With LAK ΔSCF on r²SCAN geometries, we obtain for a Ga atom (neighbours O at 1.86, 1.90 and 1.91 Å; H at 1.67 and 2.05 Å; nearest metal Zn at 3.17 Å; 1.67 Å from the defect) at an O vacancy holding two H (charge 0; as two H on metals; the missing O was bonded to 1 In, 1 Ga and 2 Zn; nearest metals Ga at 1.8 Å, Zn at 2.0 Å, In at 2.2 Å, Zn at 2.3 Å and In at 3.6 Å) in amorphous InGaZnO4 (cooled at 270 K/ps) (remark: not checked against measurements; a learned potential made the glass) a Ga 2p core-level binding energy shift relative to the Ga average in the defect-free film of 0.33 eV.